{"compound": "Al adatom at the S surface of suspended single-layer Janus 2H-MoSSe", "method": "HSE", "remark": "such sites, shapes and spins missed their lab check", "perpendicular height of the Al atom above the sheet's outermost atomic plane for q = 0 [Å]": 1.77, "Bader partial charge on the Al atom, cell charge 0 [e]": 0.98, "total spin magnetisation (q = -1) [μB]": 2, "distance from Al to the nearest S atom, charge state q = -1 [Å]": 2.51, "perpendicular height of the Al atom above the sheet's outermost atomic plane for q = -1 [Å]": 1.71, "Bader partial charge on the Al atom, cell charge -1 [e]": 0.95}